Crystal  System  Functional  Remark  Result
silicon–oxygen bond rupture by the combined action of HF and HCl in water for the Si(CH3)(OH)2–OSi(OH)3 cluster representing a low-k organosilicate  3 further explicit waters, etchant at 1 mol/L, its parts already together, associative path  LC-ωPBE-D3(BJ)/SMD//B3LYP-D4  this method missed its lab check; in ωB97M-V/SMD it lies below a neighboring minimum, so is no barrier from that side  ΔG(isolated reactants → TS3) at 25 °C with Si-O bond breaking and H transfer in TS3 39.8 kJ/mol
wet-etch step in which HF in water breaks the Sn-O bond of the SnO2 cluster model Sn(OH)3-OSn(OH)3  6 further explicit waters, etchant at 1 mol/L, a path on which the metal first binds the new group  ωB97M-V/C-PCM//B3LYP-D4  this method missed its lab check; the vibrations don't confirm a saddle; includes the metal's uptake of water; the metal may hold too few waters; forms with a further bridge, which can be much lower, were left out  ΔG(TS3, Sn–O cleavage) vs. separated reactants at 25 °C -103.5 kJ/mol